First-principles data

HISS run on Fe3CoNi12 intermetallic (P4/mmm) finished: atomic volume = 11.2 Å^3/atom
vdW-DF2 run on Sc4CoCu3 intermetallic (P4/mmm) finished: atomic volume = 17.7 Å^3/atom
PET-OMat-S (machine-learned potential) run on RbCN (R3m) finished: atomic volume = 23.2 Å^3/atom
HSE06 run on La2Cu2AlGa5 intermetallic (Amm2), -1.2% uniaxial strain along [001] finished: atomic volume = 19.3 Å^3/atom
PBEsol run on Ga3AlN2As2 (Pm), +2% biaxial strain in the (001) plane finished: atomic volume = 16.6 Å^3/atom
HSE06 run on ruthenium platinum nickel silicide (RuPtNi4Si6) (Pmm2) finished: atomic volume = 12.1 Å^3/atom
N12 run on silver selenide (AgSe) (I4/m) finished: atomic volume = 24.8 Å^3/atom
r2SCAN+rVV10 run on Nb4WSe10 (R3m) finished: atomic volume = 21.8 Å^3/atom
PBEsol run on RuFe2Al3 intermetallic (P4/mmm) finished: atomic volume = 12.1 Å^3/atom
MACE-MPA-0 (machine-learned potential) run on hexagonal ZnTiO3, +2% biaxial strain in the (0001) plane finished: atomic volume = 11.0 Å^3/atom
HSE06 run on PtNiAl2 intermetallic (P4/mmm) finished: atomic volume = 13.0 Å^3/atom
PBEsol run on tungsten hafnium carbide (W2Hf3C5) (R-3m) finished: atomic volume = 11.3 Å^3/atom